compound & space group & case & method & remark & result \\
\hline
bare Ti(0001) & - & surface Ti atom (bonded to 2 H and 11 Ti; 0.3 Å below the adsorbate-free surface's top heavy atom) beside reacted SiMe3(NHSiMe3) (split into C6H12NSi2 (on Ti) and 7 × H (on Ti)), coverage 0.84 per nm² & PBEsol ΔSCF on r2SCAN+rVV10 geometries & its lab check passed, but had no case like this; other products may be lower & core-level Ti 2p3/2 binding energy (from the Fermi level, calibrated to one measured line) 453.35 eV; core-level Ti 2p3/2 binding-energy shift (relative to the substrate's own line) -0.39 eV \\
amorphous GeS$_{2}$ with one added Ir atom & - & cell average, taking the minimum-energy configuration from each cell & PBEsol on r2SCAN geometries & not checked against measurements; a learned potential made the glass; the guest binds to a flaw of the glass in some cells; charge or spin leaves the guest in some cells; a charge between them is left out, as it didn't stay on the guest; inside a band & transition level above valence band (+3/+1) -0.40 eV \\
ordered Ga$_{0.125}$Al$_{0.875}$N & Cm & Ga-site Ir, ordered alloy, under the most favorable growth conditions for the defect, Δμ_Ir = -0.98 eV and Δμ_Ga = -0.27 eV relative to the elemental phases & r2SCAN with HSE06 band edges & not checked against measurements & formation energy with Fermi level at valence band top (charge +2) 2.58 eV; formation energy with Fermi level at valence band top (charge +1) 4.22 eV; formation energy with Fermi level at valence band top (charge 0) 6.59 eV; formation energy with Fermi level at valence band top (charge -1) 9.79 eV; formation energy with Fermi level at valence band top (charge -2) 14.06 eV; formation energy with Fermi level in mid gap 6.59 eV \\
rutile germania & - & complex of Ge-site Si and a missing O atom, charge +1, spin 1/2, about C2v symmetry, nucleus: Ge with 6 O at 1.88 to 1.93 Å, 3.41 Å from the atom with the most spin & PBEsol on HSE06 geometries & this charge is never the stable one & quadrupole coupling eQVzz/h of ⁷³Ge 16.1 MHz; net spin on the atom (in its Voronoi cell) 0.022 electrons \\
amorphous Ga-Zn oxide (Ga:Zn = 1:5) & - & O atom (bonded to 1 Ga and 2 Zn; 2.87 Å from the defect) at an O vacancy (charge +2; the missing O was bonded to 4 Zn; nearest metals Zn at 2.1 Å, Zn at 2.4 Å, Zn at 2.6 Å, Zn at 3.0 Å and Ga at 3.2 Å) & HSE06 on r2SCAN geometries & such values missed their lab check; a learned potential made the glass; includes a lasting rearrangement of the glass & quadrupole coupling C_Q of ¹⁷O 4.51 MHz \\
ScF$_{3}$(100) surface at a six-coordinate site & - & ligand transfer F* + SiCl2(CH3)2 → Cl* + SiFCl(CH3)2, which hands Cl to a top Sc atom (originally bonded to 6 F), lateral cell area of 1.62 nm² & HSE06-D3(BJ)//r2SCAN+rVV10 & not checked against measurements; other bonds change too & reaction energy (from the most strongly bound state found to the separated products) 1.30 eV \\
gaseous WMe & - & name: methyltungsten & binary-encounter-Bethe (BEB) theory on G0W0 levels//ωB97X-D3(BJ) & not checked against measurements & electron-impact ionization rate coefficient (Maxwellian electrons, kT = 2 eV) 1.3e-15 m³/s; electron-impact ionization rate coefficient (Maxwellian electrons, kT = 3 eV) 6.9e-15 m³/s; electron-impact ionization rate coefficient (Maxwellian electrons, kT = 5 eV) 3e-14 m³/s; electron-impact ionization rate coefficient (Maxwellian electrons, kT = 10 eV) 1.1e-13 m³/s \\
initially bare monoclinic HfO2(-111), then modified (added HBr: 6.9 per nm²) & - & recoil ejection of HBr from the surface, kick along the outward normal to the group HBr as a whole, which has no covalent bonds to the surface and whose Br is outermost, 1.31 nm² cell at 0 K, one trajectory after a recoil of 0.3131 eV & r2SCAN molecular dynamics & - & greatest force pulling the HBr back 0.18 eV/Å; rise of the HBr at the greatest force 0.600 Å; angle of its flight from the normal (as the HBr comes clear) 14 degrees; kinetic energy of its lateral motion (as the HBr comes clear) 0.01 eV; kinetic energy of its rotation and vibration (as the HBr comes clear) 0.00 eV; kinetic energy of the slab (as the HBr comes clear) 0.02 eV \\
(101) surface of α-cristobalite SiO$_{2}$ with 4.9 Q³ silanols/nm² & - & band of the O-H stretch of weakly hydrogen-bonded OH bonded to Si (the lower in wavenumber of 2 such; one mode per cell) at the reacting site before the step Ga-O-H* + HfCl4 → Ga-O-HfCl3* + HCl (earlier: GaMe3 binds at O-H and loses Me as CH4, then H2O replaces the grafted group's Me with OH, releasing CH4 (twice)), lateral cell size 1.6 nm² & PBEsol & such values missed their lab check in r2SCAN+rVV10; another conformer than in r2SCAN+rVV10 & harmonic wavenumber 3496 cm-1 \\
β-gallium(III) oxide & - & complex of Ga-site Si and Ga-site Ti, charge +1, spin 1/2, on the Ga site with 4 O at a mean 1.84 Å and the Ga site with 6 O at a mean 2.00 Å, about Cs symmetry, nucleus: Ga with 4 O at 1.83 to 1.87 Å, 3.46 Å from the atom with the most spin, mean of 2 alike & PBEsol on HSE06 geometries & - & quadrupole coupling eQVzz/h of ⁶⁹Ga 14.5 MHz; net spin on the atom (in its Voronoi cell) 0.001 electrons \\
polar orthorhombic (Pca21) Hf0.5Zr0.5O2 with Y on 12.5% of the cation sites and W on 6.25% of the cation sites & - & stress-free, one quasi-random Hf13Zr13Y4W2O64 cell & r2SCAN+rVV10 & - & mean Bader charge of Zr 2.69 e \\
GaN(10-10), with one NH2 on each top Ga and one H on each top N & - & reaction N-H* + GaCl3 → N-GaCl2* + HCl (first ligand exchange), 0.99 nm² cell & r2SCAN+rVV10 & this method missed its lab check on barriers & activation barrier (from the adsorbed state) 0.75 eV; transition-state energy (relative to the separated reactants) -1.70 eV; reverse barrier (from the adsorbed products) 0.96 eV; overall barrier (largest rise from any state to a later one, desorption included) 1.64 eV \\
OH/NH-terminated β-Si$_{3}$N$_{4}$(0001) (6.0 OH/nm², 6.0 NH/nm²) & - & etch step (*N)SiF3 + HF(g) + H2O(g) → *NH + H2O(g) + SiF4(g) (HF breaking the last Si-N back bond, with H2O as the proton's relay; once the site has reacted with 2 HF), periodic slab with a lateral area of 1.50 nm² & r2SCAN+rVV10 & this method missed its lab check on barriers; the reference surface relaxed to a lower form; the surface is metastable, as it has a lower form & transition-state energy (relative to the separated reactants) 0.00 eV; reverse barrier (from the adsorbed products) 1.68 eV \\
hydrolysis of the Si-Si bond in SiH$_{2}$(SiH$_{3}$)-SiH$_{3}$ (a cluster model of silicon) in aqueous solution & - & cluster-continuum, 1 added explicit waters, pure H2O, direct pathway without adduct intermediate & PBE0-D3(BJ)/SMD//B3LYP-D4 & this method missed its lab check; the change with temperature is unreliable & log10 of the Eyring rate per bond in s⁻¹ (80 °C, in pure water) -11.3; log10 of the Eyring rate per bond in s⁻¹ (160 °C, in pure water) -8.0 \\
shorted capacitor of wurtzite Al0.67Sc0.33N (0001) on Pt(111) and under Ti(0001) & - & 8 cation planes thick, ordered alloy with zigzag chains of the rarer cation, fcc Pt and hcp Ti strained to fit the film, single domain & PBEsol on r2SCAN+rVV10 geometries & not checked against measurements; an electrode reconstructed; an interface reacted & difference between the polarities in the two interfaces' mean electron barrier (polarized up minus down) -0.51 eV; energy difference between the polarities (polarized up minus down) 2.38 J/m² \\
the reaction Mo((CH3)3CN)2Cl2* → Mo((CH3)3CN)Cl2* + (CH3)3CN* on Mo(110) precovered with 2.3 (CH3)3CN per nm² & - & 1.75 nm² cell & harmonic transition-state theory on RPBE//rev-vdW-DF2 & the barrier may be too high, as the path starts above the reactants' lowest state; may be too fast, as any rise to the separated fragments isn't counted & log10 of the reaction probability per collision from the gas (300 °C, if the layer doesn't block it) -42.4 \\